First-principles data

* bcc Mo(211) surface with randomly deposited H at a coverage of 8.2 atoms/nm² after annealing, mean value from 2 model surfaces, 146 Å² per periodic surface cell: DFT-r2SCAN d(Mo–H), mean over bonds between added atoms and substrate 1.93 Å